Simulation summary

Compound  Symmetry  Method  ΔE_f [eV atom⁻¹]
In2AsTe  P-3m1, #164  r2SCAN+rVV10  -0.4